Simulation summary

| Formula | Space group | Method | a [Å] | Lattice parameter c [Å] | Density [g/cc] | Mean nearest-neighbour (NN) spacing [Å] | Average distance from Al to its 4 nearest neighbors [Å] |
|---|---|---|---|---|---|---|---|
| In2YAlN4 | P3m1, trigonal | GGA-PBEsol | 3.487 | 11.21 | 5.645 | 2.068 | 2.027 |